First-principles data

r2SCAN+rVV10//rev-vdW-DF2 predicts that the H-transfer step from adsorbed CH₃CH₂CH₂ to the Rh(111) surface, CH₃CH₂CH₂* → CH₃CHCH₂* + H* (remark: not checked against measurements; the slab's lower magnetic state isn't used) has a reaction energy for separately adsorbed reactants and products of -0.51 eV.
rev-vdW-DF2 predicts that SiH₂N(C(CH₃)(NCH₃))(CH₃)* → Me-amd* + SiH₂* on the Ru(0001) surface (Me-amd: N,N'-dimethylacetamidinate) (remark: not checked against measurements) has a reaction energy for separately adsorbed reactants and products of -0.13 eV.